DFT results

MnFe2Co4Pt2 (P3m1, no. 156), biaxial ε_∥ = -1%, (0001) plane / PBEsol+DMFT / largest screened d-shell local moment in the paramagnetic phase 2.346 μ_B / max. d-shell μ_inst 2.924 μ_B